DFT results

We ran HSE06 on r2SCAN geometries on an In atom (bonded to 5 O; to 6 O without the defect; 2.16 Å from the defect) at an O vacancy holding one H (charge -1; as H on metal; the missing O was bonded to 2 In, 1 Ga and 1 Zn; nearest metals Zn at 2.0 Å, In at 2.2 Å, In at 2.3 Å, Ga at 2.5 Å and Ga at 3.3 Å) in amorphous In-Ga-Zn-O (In:Ga:Zn = 4:1:1) (remark: such values missed their lab check, which had only other elements; a learned potential made the glass; it may ionize in a larger cell; metals trap two of the electrons, and in HSE06 such forms are almost never as stable as charge +1) and found that its nuclear quadrupole interaction constant C_Q(¹¹⁵In) is -111 MHz.
We ran HISS + one-dimensional multiphonon theory with HSE06 coupling on Sn on Si's site next to interstitial N in diamond cubic Si [Fd-3m] (net spin 0 μB at charge +1 and 1 μB at charge 0) (remark: from an extrapolated curve; other routes probably dominate; such values missed their lab check badly, and real capture can be far faster) and found that its direct NMP electron capture cross section, 300 K, charge state +1 is 5.1e-20 cm².
We ran r2SCAN molecular dynamics on one impact of a neutral 25 eV Xe atom on non-crystalline SiO2 with F, in reconstructed form (incidence along the surface normal, lateral distance 0.56 Å to the F atom 1.4 Å below the top and 0.92 Å to the Si atom 2.3 Å below the top, slab temperature 0 K) (remark: not checked against measurements; the slab is thin for this impact; one trajectory, not a mean; a learned potential made the glass) and found that its number of ruptured slab bonds left unhealed between the remaining atoms after relaxation is 1 and its newly formed bond count in the slab among the atoms that remain, after relaxation is 2.
We ran r²SCAN on the O_i-B_Ge complex in diamond-cubic Ge (charge -1, at the measured lattice, C1 point symmetry with approximate Cs) and found that its O–B bond length at the defect (64-site supercell, single k-point) is 1.368 angstrom and its total spin moment m_spin is 0 μB.
When the reaction Si-OH + H2S → Si-SH + H2O of one molecule with one Si-OH bond in amorphous SiO2 with one OH group per six Si atoms (Si36O75H6 model) (one site selected for a low-lying product, d(Si–O) = 1.62 Å, ∠Si–O–H = 118°, attacked Si with 4 O neighbors, leaving O with 1 H and 1 Si) is calculated with PBE0-D3(BJ) on r2SCAN+rVV10 geometries (remark: the glass is a bond-switching model), the calculated band gap at Γ of the host cell before the molecule is added is 8.32 eV, the calculated band gap Eg of the simulation cell (Γ point, pre-reactive complex) is 6.54 eV, the calculated supercell bandgap at the Γ point in the transition state is 6.07 eV and the calculated zone-center band gap of the reacted supercell is 6.64 eV.
We ran HSE06 on r2SCAN geometries on an O atom (bonded to 2 In, 1 Ga and 1 Zn; 3.45 Å from the defect) at an O vacancy (charge +2; the missing O was bonded to 2 In and 1 Ga; nearest metals In at 2.0 Å, Ga at 2.1 Å, Ga at 2.5 Å, In at 2.7 Å and Ga at 3.3 Å) in amorphous InGaZnO4 (cooled at 3 K/ps) (remark: such values missed their lab check; a learned potential made the glass) and found that its nuclear quadrupole coupling constant C_Q of ¹⁷O is -1.89 MHz.
When a Zn atom (bonded to 4 O; 3.32 Å from the defect) at an O vacancy holding one H (charge -1; as H on metal; the missing O was bonded to 2 In and 2 Zn; nearest metals Zn at 1.8 Å, Zn at 2.0 Å, In at 2.3 Å, In at 2.7 Å and Zn at 3.4 Å) in In-Zn-O in the amorphous phase (In:Zn at. ratio 1:5) is calculated with r²SCAN (remark: not checked against measurements; a learned potential made the glass; it may ionize in a larger cell; metals trap two of the electrons, and in HSE06 such forms are almost never as stable as charge +1; without the cell's charged background, about 0.2 eV higher per unit of positive charge; with the core hole its sign may differ), the ΔEB(Zn 1s, initial state) with respect to the pristine-film Zn average is 0.52 eV and the defect-induced initial-state shift in the Zn 1s binding energy of the same atom is 0.04 eV.
We ran RPBE//rev-vdW-DF2 on the reaction H2* → 2 H* on Mo(110) precovered with 3.6 PF3 per nm² (1.12 nm² cell) (remark: any barrier to entering the layer is left out) and found that its energy of the activated complex relative to the reactant in the gas phase is -0.07 eV.